DFT results

formula & case & method & remark & result \\
\hline
InGaZnO₄ with an amorphous structure & O atom (bonded to 2 Ga and 1 Zn; 2.68 Å from the defect) at interstitial H (charge -1; as a hydroxyl; nearest metals Ga at 2.3 Å, Ga at 2.4 Å, Ga at 2.7 Å, Zn at 2.7 Å and Zn at 2.7 Å) & DFT (r2SCAN) & not checked against measurements; a learned potential made the glass; the structure isn't a minimum in HSE06; it may ionize in a larger cell; metals trap two of the electrons, and in HSE06 such forms are almost never as stable as charge +1; includes a lasting rearrangement of the glass; without the cell's charged background, about 0.2 eV higher per unit of positive charge; with the core hole its sign may differ & initial-state O 1s binding-energy shift (relative to its element's mean in the defect-free film) 0.18 eV; initial-state O 1s binding-energy shift (relative to the same atom without the defect) 0.19 eV \\
amorphous indium gallium zinc oxide with an atomic ratio of In:Ga:Zn = 3:1:2 & O atom (bonded to 2 In, 1 Ga and 1 Zn; 3.38 Å from the defect) at interstitial H (charge -1; as H on metal; nearest metals Ga at 1.8 Å, In at 1.8 Å, Zn at 2.9 Å, In at 3.0 Å and In at 3.3 Å) & DFT (r2SCAN) & not checked against measurements; a learned potential made the glass; usually not the lowest form at this charge; without the cell's charged background, about 0.2 eV higher per unit of positive charge; with the core hole its sign may differ & initial-state O 1s binding-energy shift (relative to its element's mean in the defect-free film) 0.17 eV; initial-state O 1s binding-energy shift (relative to the same atom without the defect) -0.29 eV \\
amorphous In-Ga-Zn oxide (In:Ga:Zn = 10:1:1) & O atom (bonded to 4 In; 3.45 Å from the defect) at an O vacancy (charge +2; the missing O was bonded to 4 In; nearest metals In at 2.1 Å, In at 2.3 Å, In at 2.7 Å, In at 2.9 Å and In at 3.2 Å) & DFT (r2SCAN) & not checked against measurements; a learned potential made the glass; without the cell's charged background, about 0.2 eV higher per unit of positive charge; with the core hole its sign may differ & initial-state O 1s binding-energy shift (relative to its element's mean in the defect-free film) 0.08 eV; initial-state O 1s binding-energy shift (relative to the same atom without the defect) -0.19 eV \\
amorphous In-Ga-Zn oxide (In:Ga:Zn = 3:1:1) & O atom (bonded to 3 In and 1 Zn; 3.32 Å from the defect) at an O vacancy (charge +2; the missing O was bonded to 3 In and 1 Ga; nearest metals Ga at 2.1 Å, In at 2.5 Å, In at 2.5 Å, In at 2.7 Å and In at 3.3 Å) & DFT (r2SCAN) & not checked against measurements; a learned potential made the glass; without the cell's charged background, about 0.2 eV higher per unit of positive charge; with the core hole its sign may differ & initial-state O 1s binding-energy shift (relative to its element's mean in the defect-free film) -0.17 eV; initial-state O 1s binding-energy shift (relative to the same atom without the defect) 0.15 eV \\
amorphous In-Ga-Zn oxide (In:Ga:Zn = 4:2:3) & O atom (of a hydroxyl; neighbours Zn at 1.97 Å (which has 4 O), In at 2.11 Å (5 O); H at 0.967 Å; 0.97 Å from the defect) at interstitial H (charge +1; as a hydroxyl; nearest metals Zn at 2.5 Å, In at 2.6 Å, Ga at 2.6 Å, In at 3.3 Å and Ga at 3.4 Å) & DFT (r2SCAN) & not checked against measurements; a learned potential made the glass; includes a lasting rearrangement of the glass; without the cell's charged background, about 0.2 eV higher per unit of positive charge; with the core hole its sign may differ & initial-state O 1s binding-energy shift (relative to its element's mean in the defect-free film) 0.57 eV; initial-state O 1s binding-energy shift (relative to the same atom without the defect) 0.44 eV \\
amorphous In-Zn oxide (In:Zn = 1:5) & O atom (of a hydroxyl; neighbours Zn at 2.00 Å (which has 3 O), Zn at 2.03 Å (4 O), Zn at 2.08 Å (5 O); H at 1.008 Å; 1.01 Å from the defect) at interstitial H (charge -1; as a hydroxyl; nearest metals Zn at 2.3 Å, Zn at 2.3 Å, Zn at 2.6 Å, Zn at 2.7 Å and Zn at 2.9 Å) & DFT (r2SCAN) & not checked against measurements; a learned potential made the glass; it may ionize in a larger cell; metals trap two of the electrons, and in HSE06 such forms are almost never as stable as charge +1; without the cell's charged background, about 0.2 eV higher per unit of positive charge; with the core hole its sign may differ & initial-state O 1s binding-energy shift (relative to its element's mean in the defect-free film) 0.14 eV; initial-state O 1s binding-energy shift (relative to the same atom without the defect) 0.12 eV \\
amorphous indium gallium zinc oxide with an atomic ratio of In:Ga:Zn = 5:1:6 & O atom (bonded to 3 In and 1 Zn; to 2 In and 2 Zn without the defect; 2.50 Å from the defect) at an O vacancy (charge +2; the missing O was bonded to 2 In and 2 Zn; nearest metals Zn at 1.9 Å, In at 2.2 Å, In at 2.3 Å, Zn at 2.6 Å and Ga at 3.2 Å) & DFT (r2SCAN) & not checked against measurements; a learned potential made the glass; without the cell's charged background, about 0.2 eV higher per unit of positive charge; with the core hole its sign may differ & initial-state O 1s binding-energy shift (relative to its element's mean in the defect-free film) 0.11 eV; initial-state O 1s binding-energy shift (relative to the same atom without the defect) 0.25 eV \\
amorphous indium gallium zinc oxide with an atomic ratio of In:Ga:Zn = 1:4:1 & O atom (bonded to 1 In, 1 Ga and 1 Zn; 3.52 Å from the defect) at an O vacancy holding one H (charge -1; as H on metal; the missing O was bonded to 3 Ga; nearest metals Ga at 1.8 Å, Ga at 2.2 Å, Ga at 2.4 Å, Ga at 2.8 Å and Zn at 3.2 Å) & DFT (r2SCAN) & not checked against measurements; a learned potential made the glass; it may ionize in a larger cell; metals trap two of the electrons, and in HSE06 such forms are almost never as stable as charge +1; without the cell's charged background, about 0.2 eV higher per unit of positive charge; with the core hole its sign may differ & initial-state O 1s binding-energy shift (relative to its element's mean in the defect-free film) -0.75 eV; initial-state O 1s binding-energy shift (relative to the same atom without the defect) -0.44 eV \\
In₂O₃ with an amorphous structure & O atom (bonded to 4 In; 3.90 Å from the defect) at an O vacancy holding two H (charge +2; as one H on metal and a hydroxyl; the missing O was bonded to 4 In; nearest metals In at 2.0 Å, In at 2.3 Å, In at 2.4 Å, In at 3.0 Å and In at 3.7 Å) & DFT (r2SCAN) & not checked against measurements; a learned potential made the glass; without the cell's charged background, about 0.2 eV higher per unit of positive charge; with the core hole its sign may differ & initial-state O 1s binding-energy shift (relative to its element's mean in the defect-free film) -0.02 eV; initial-state O 1s binding-energy shift (relative to the same atom without the defect) -0.04 eV \\
amorphous indium gallium zinc oxide with an atomic ratio of In:Ga:Zn = 2:1:2 & O atom (bonded to 2 In and 1 Zn; 2.95 Å from the defect) at an O vacancy (charge 0; the missing O was bonded to 1 In, 1 Ga and 1 Zn; nearest metals Ga at 1.6 Å, Zn at 1.6 Å, In at 2.0 Å, In at 3.5 Å and Ga at 3.6 Å) & DFT (r2SCAN) & not checked against measurements; a learned potential made the glass; with the core hole its sign may differ & initial-state O 1s binding-energy shift (relative to its element's mean in the defect-free film) -0.76 eV; initial-state O 1s binding-energy shift (relative to the same atom without the defect) 0.14 eV \\
amorphous In-Zn oxide (In:Zn = 1:2) & O atom (bonded to 2 In and 2 Zn; 2.90 Å from the defect) at an O vacancy (charge 0; the missing O was bonded to 2 In and 2 Zn; nearest metals In at 2.0 Å, Zn at 2.0 Å, Zn at 2.1 Å, In at 2.4 Å and Zn at 3.4 Å) & DFT (r2SCAN) & not checked against measurements; a learned potential made the glass; it may ionize in a larger cell; with the core hole its sign may differ & initial-state O 1s binding-energy shift (relative to its element's mean in the defect-free film) -0.36 eV; initial-state O 1s binding-energy shift (relative to the same atom without the defect) 0.17 eV \\
In-Zn-O in the amorphous phase (In:Zn at. ratio 2:1) & O atom (bonded to 3 In; 2.91 Å from the defect) at an O vacancy (charge 0; the missing O was bonded to 3 In; nearest metals In at 1.7 Å, In at 1.8 Å, In at 2.8 Å, In at 3.3 Å and In at 3.7 Å) & DFT (r2SCAN) & not checked against measurements; a learned potential made the glass; with the core hole its sign may differ & initial-state O 1s binding-energy shift (relative to its element's mean in the defect-free film) -0.05 eV; initial-state O 1s binding-energy shift (relative to the same atom without the defect) 0.11 eV \\
amorphous indium gallium zinc oxide with an atomic ratio of In:Ga:Zn = 2:2:1 & O atom (bonded to 4 In; 3.02 Å from the defect) at interstitial H (charge -1; as a hydroxyl; nearest metals In at 2.6 Å, Ga at 2.7 Å, In at 2.8 Å, In at 2.9 Å and In at 2.9 Å) & DFT (r2SCAN) & not checked against measurements; a learned potential made the glass; the structure isn't a minimum in HSE06; metals trap two of the electrons, and in HSE06 such forms are almost never as stable as charge +1; includes a lasting rearrangement of the glass; without the cell's charged background, about 0.2 eV higher per unit of positive charge; with the core hole its sign may differ & initial-state O 1s binding-energy shift (relative to its element's mean in the defect-free film) -0.15 eV; initial-state O 1s binding-energy shift (relative to the same atom without the defect) -0.09 eV \\
In-Zn-O in the amorphous phase (In:Zn at. ratio 1:3) & O atom (bonded to 1 In and 3 Zn; 3.82 Å from the defect) at interstitial H (charge -1; as a hydroxyl; nearest metals Zn at 2.3 Å, Zn at 2.4 Å, Zn at 2.5 Å, Zn at 2.7 Å and Zn at 2.9 Å) & DFT (r2SCAN) & not checked against measurements; a learned potential made the glass; it may ionize in a larger cell; metals trap two of the electrons, and in HSE06 such forms are almost never as stable as charge +1; includes a lasting rearrangement of the glass; without the cell's charged background, about 0.2 eV higher per unit of positive charge; with the core hole its sign may differ & initial-state O 1s binding-energy shift (relative to its element's mean in the defect-free film) -0.26 eV; initial-state O 1s binding-energy shift (relative to the same atom without the defect) 0.12 eV \\
amorphous indium gallium zinc oxide with an atomic ratio of In:Ga:Zn = 1:2:1 & O atom (bonded to 2 In and 1 Ga; to 2 In and 2 Ga without the defect; 3.34 Å from the defect) at an O vacancy (charge +2; the missing O was bonded to 1 In, 2 Ga and 1 Zn; nearest metals Ga at 2.4 Å, Zn at 2.5 Å, In at 2.5 Å, Ga at 2.8 Å and Ga at 3.6 Å) & DFT (r2SCAN) & not checked against measurements; a learned potential made the glass; without the cell's charged background, about 0.2 eV higher per unit of positive charge; with the core hole its sign may differ & initial-state O 1s binding-energy shift (relative to its element's mean in the defect-free film) 0.01 eV; initial-state O 1s binding-energy shift (relative to the same atom without the defect) -0.18 eV \\
In-Ga-O in the amorphous phase (In:Ga at. ratio 1:1) & O atom (bonded to 2 In and 1 Ga; 2.63 Å from the defect) at an O vacancy holding one H (charge -1; as H on metal; the missing O was bonded to 3 In and 1 Ga; nearest metals Ga at 1.7 Å, In at 1.8 Å, In at 2.5 Å, Ga at 3.6 Å and Ga at 3.7 Å) & DFT (r2SCAN) & not checked against measurements; a learned potential made the glass; metals trap two of the electrons, and in HSE06 such forms are almost never as stable as charge +1; without the cell's charged background, about 0.2 eV higher per unit of positive charge; with the core hole its sign may differ & initial-state O 1s binding-energy shift (relative to its element's mean in the defect-free film) 0.09 eV; initial-state O 1s binding-energy shift (relative to the same atom without the defect) 0.31 eV \\
amorphous indium gallium zinc oxide with an atomic ratio of In:Ga:Zn = 1:3:6 & O atom (bonded to 1 Ga and 2 Zn; 2.73 Å from the defect) at an O vacancy holding one H (charge -1; as H on metal; the missing O was bonded to 1 Ga and 3 Zn; nearest metals Ga at 1.8 Å, Zn at 1.9 Å, Zn at 2.2 Å, Zn at 2.6 Å and Zn at 3.3 Å) & DFT (r2SCAN) & not checked against measurements; a learned potential made the glass; metals trap two of the electrons, and in HSE06 such forms are almost never as stable as charge +1; without the cell's charged background, about 0.2 eV higher per unit of positive charge; with the core hole its sign may differ & initial-state O 1s binding-energy shift (relative to its element's mean in the defect-free film) 0.06 eV; initial-state O 1s binding-energy shift (relative to the same atom without the defect) 0.24 eV \\
amorphous indium gallium zinc oxide with an atomic ratio of In:Ga:Zn = 1:1:2 & O atom (bonded to 1 In, 1 Ga and 1 Zn; to 1 In, 1 Ga and 3 Zn without the defect; 2.89 Å from the defect) at an O vacancy (charge +2; the missing O was bonded to 2 In and 2 Zn; nearest metals Zn at 1.7 Å, In at 2.6 Å, Ga at 3.0 Å, Zn at 3.1 Å and Zn at 3.2 Å) & DFT (r2SCAN) & not checked against measurements; a learned potential made the glass; includes a lasting rearrangement of the glass; without the cell's charged background, about 0.2 eV higher per unit of positive charge; with the core hole its sign may differ & initial-state O 1s binding-energy shift (relative to its element's mean in the defect-free film) 0.62 eV; initial-state O 1s binding-energy shift (relative to the same atom without the defect) 0.02 eV \\
amorphous indium gallium zinc oxide with an atomic ratio of In:Ga:Zn = 4:1:1 & O atom (bonded to 3 In and 1 Zn; 3.87 Å from the defect) at an O vacancy holding one H (charge +1; as H on metal; the missing O was bonded to 1 In and 2 Ga; nearest metals Ga at 1.8 Å, In at 2.3 Å, Ga at 2.7 Å, In at 3.6 Å and In at 3.6 Å) & DFT (r2SCAN) & not checked against measurements; a learned potential made the glass; without the cell's charged background, about 0.2 eV higher per unit of positive charge; with the core hole its sign may differ & initial-state O 1s binding-energy shift (relative to its element's mean in the defect-free film) 0.64 eV; initial-state O 1s binding-energy shift (relative to the same atom without the defect) -0.03 eV \\
In-Ga-O in the amorphous phase (In:Ga at. ratio 1:2) & O atom (bonded to 2 In and 2 Ga; 2.68 Å from the defect) at interstitial H (charge -1; as H on metal; nearest metals Ga at 1.8 Å, In at 1.9 Å, In at 2.7 Å, Ga at 2.9 Å and Ga at 3.4 Å) & DFT (r2SCAN) & not checked against measurements; a learned potential made the glass; usually not the lowest form at this charge; without the cell's charged background, about 0.2 eV higher per unit of positive charge; with the core hole its sign may differ & initial-state O 1s binding-energy shift (relative to its element's mean in the defect-free film) -0.07 eV; initial-state O 1s binding-energy shift (relative to the same atom without the defect) -0.19 eV \\
Ga₂O₃ with an amorphous structure & O atom (neighbours Ga at 1.83 Å (which has 4 O), Ga at 1.85 Å (4 O), Ga at 2.10 Å (5 O); 3.38 Å from the defect) at an O vacancy holding one H (charge +1; as H on metal; the missing O was bonded to 3 Ga; nearest metals Ga at 1.8 Å, Ga at 1.9 Å, Ga at 2.4 Å, Ga at 3.3 Å and Ga at 3.6 Å) & DFT (r2SCAN) & not checked against measurements; a learned potential made the glass; without the cell's charged background, about 0.2 eV higher per unit of positive charge; with the core hole its sign may differ & initial-state O 1s binding-energy shift (relative to its element's mean in the defect-free film) 0.29 eV; initial-state O 1s binding-energy shift (relative to the same atom without the defect) 1.01 eV \\
In-Ga-O in the amorphous phase (In:Ga at. ratio 1:5) & O atom (bonded to 1 In and 2 Ga; 2.79 Å from the defect) at an O vacancy holding two H (charge 0; as two H on metals; the missing O was bonded to 1 In and 3 Ga; nearest metals Ga at 2.1 Å, Ga at 2.1 Å, In at 2.3 Å, Ga at 2.8 Å and In at 3.5 Å) & DFT (r2SCAN) & not checked against measurements; a learned potential made the glass; with the core hole its sign may differ & initial-state O 1s binding-energy shift (relative to its element's mean in the defect-free film) -0.12 eV; initial-state O 1s binding-energy shift (relative to the same atom without the defect) -0.10 eV \\
amorphous In-Ga oxide (In:Ga = 3:1) & O atom (neighbours Ga at 1.91 Å (which has 4 O), Ga at 1.98 Å (4 O), In at 2.23 Å (5 O), In at 2.27 Å (5 O)), defect-free, quenched sample 1 & DFT (r2SCAN) & not checked against measurements; a learned potential made the glass & initial-state O 1s binding-energy shift (relative to its element's mean in the defect-free film) 0.92 eV \\
amorphous In-Ga-Zn oxide (In:Ga:Zn = 1:3:2) & O atom (bonded to 1 Ga and 2 Zn; to 1 Ga and 3 Zn without the defect; 1.80 Å from the defect) at an O vacancy holding one H (charge +1; as H on metal; the missing O was bonded to 1 In, 1 Ga and 2 Zn; nearest metals Ga at 1.8 Å, Zn at 1.9 Å, In at 2.4 Å, Zn at 2.6 Å and Ga at 3.6 Å) & DFT (r2SCAN) & not checked against measurements; a learned potential made the glass; without the cell's charged background, about 0.2 eV higher per unit of positive charge; with the core hole its sign may differ & initial-state O 1s binding-energy shift (relative to its element's mean in the defect-free film) -0.11 eV; initial-state O 1s binding-energy shift (relative to the same atom without the defect) 0.32 eV \\